With GGA-PBE, we obtain for the (11-20) surface of In2AlAsSb2 [P3m1] (8.8 Å film) an IP of 4.66 eV.
Calculations on a sheet of Al2SeS [R3m] (2 layers) with PBEsol+D3 (remark: doubtful) yield an IP of 5.76 eV.
With WC, we obtain for the (11-20) surface of GaAl2P3 [P3m1] (7.8 Å film) an IP of 5.63 eV.
Calculations on a sheet of BiSb3Se3Te3 [Cm] (2 layers) with PBE0@PBE yield an IP of 5.47 eV.
With HSE06@PBE, we obtain for a sheet of Sb2S3 [Pnma] (number of layers: 1) (remark: doubtful: the step to a band edge, which was taken from another method's bands, may not hold here) an IP of 5.75 eV.
With GGA-PBE, we obtain for a (11-20)-oriented surface of ordered Sc0.5In0.5N [P3m1] (5.3-Å-thick slab) an IP of 4.40 eV.
Calculations on the (010) surface of monoclinic ZrO2 [P21/c] (5.2 Å film) with HSE06@PBE yield an IP of 5.08 eV.
With PBE+D3, we obtain for a (010)-oriented surface of ordered Mg0.25Zn0.75O [Cm] (4.9-Å-thick slab) an IP of 5.79 eV.